DFT results

optB88-vdW gives the (110) surface plane of tetragonal CoNiCu in P4mm, #99 (3.5 Å film) a work function of 4.63 eV. GGA-PBEsol predicts that the (111) surface plane of cubic RhSn2 in Fm-3m, #225 (10.9 Å film) has a work function of 4.44 eV. HSE predicts that the (100) surface plane of tetragonal LaRuNiGa2 in P4/nmm, #129 (4.3 Å film) (remark: doubtful) has a work function of 3.04 eV. r²SCAN predicts that the (100) surface plane of tetragonal ScTi2PtN in I4/mcm, #140 (11.4 Å film) has a work function of 3.08 eV. TM predicts that the (010) surface plane of orthorhombic Mg8Au3Sn2 in Cmmm, #65 (13.7 Å film) has a work function of 4.39 eV. v2-sregTM predicts that the (010) surface of Mg2La3Pt2AuIn in Amm2 (19.7 Å film) has a work function of 2.85 eV. GGA-PBEsol predicts that the (11-20) surface plane of trigonal Sc2AuGa3 in P3m1, #156 (10.8 Å film) has a work function of 4.34 eV. r2SCAN+D3(BJ) gives the (110) surface plane of tetragonal RuPt4Pd in P4/mmm, #123 (5.8 Å film) a work function of 5.42 eV. HSE predicts that the (110) surface plane of tetragonal Nb3Ag2 in I4/mmm, #139 (9.5 Å film) has a work function of 4.42 eV. r2SCAN+SOC gives the (11-20) surface plane of hexagonal HfTiN2 in P63/mmc, #194 (7.7 Å film) a work function of 3.49 eV. GGA-PBEsol predicts that a (110) film of TiMnIrZn (about 8 Å thick) has a work function of 4.62 eV. r2SCAN+SOC predicts that the (0001) surface plane of rhombohedral Ti2VMo2 in R-3m, #166 (13.5 Å film) has a work function of 3.53 eV. GGA-PBEsol predicts that the (110) surface plane of monoclinic Ta5Pt in C2/m, #12 (12.7 Å film) has a work function of 3.80 eV. r²SCAN gives the (110) surface plane of tetragonal BaCa2Mg in P4mm, #99 (5.8 Å film) a work function of 2.59 eV. r²SCAN gives the (100) surface of TiV2Mn in Immm (8.8 Å film) (remark: doubtful) a work function of 3.77 eV. GGA-PBEsol gives a (110) film of CaLa (about 10 Å thick ({100} on the underlying cubic axes), with Sr for the outermost Ca) a work function of 2.74 eV. GGA-PBEsol predicts that the (010) surface plane of orthorhombic Cs2ZnSi in Cmcm, #63 (19.4 Å film) has a work function of 2.09 eV. rMS-RPBEl predicts that the (110) surface plane of tetragonal Ta2Mo in I4/mmm, #139 (11.3 Å film) has a work function of 4.55 eV. vdW-DF-cx predicts that the (100) surface plane of tetragonal YZrGe in P4/nmm, #129 (4.1 Å film) has a work function of 2.36 eV. HISS predicts that the (100) surface plane of tetragonal ScZn2Ga2 in I4/mmm, #139 (7.8 Å film) has a work function of 4.33 eV. r²SCAN predicts that the (101) surface plane of tetragonal Hf4CuZn in P4/mcc, #124 (3.9 Å film) has a work function of 3.84 eV. HSE gives the (001) surface of UPt in Cmcm (6.0 Å film) (remark: doubtful) a work function of 3.73 eV. r2SCAN+SOC predicts that the (010) surface plane of monoclinic V4Rh in C2/m, #12 (8.3 Å film) has a work function of 4.55 eV. DFT-LDA predicts that a Cl-on-Se substitution in a sheet of PtSe2 (12.5% Cl) (remark: doubtful) has a work function of 4.98 eV. HSE predicts that the (010) surface plane of orthorhombic CoPt5 in Cmmm, #65 (17.4 Å film) has a work function of 5.45 eV. HSE gives the (100) surface plane of tetragonal MgHfZn in P4/nmm, #129 (8.0 Å film) a work function of 3.39 eV. r²SCAN predicts that a (11-20)-cut slab of Ba2Pt (about 9 Å thick) has a work function of 2.26 eV. r²SCAN predicts that the (110) surface plane of tetragonal Mg3Sc4Cu in P4/mmm, #123 (6.9 Å film) has a work function of 3.45 eV. r²SCAN gives the (001) surface of Pd6CuGa5 in P2/m (12.3 Å film) a work function of 4.75 eV. GGA-PBEsol predicts that a Ge-on-B substitution in a sheet of AgBSe2 (1 in 8) (remark: doubtful) has a work function of 4.95 eV. vdW-DF2 predicts that the (110) surface plane of tetragonal Co2CuAl2 in I4/mmm, #139 (6.0 Å film) has a work function of 4.53 eV. GGA-PBEsol gives the (101) surface of RhCo4 in I4/mmm (10.1 Å film) a work function of 4.60 eV.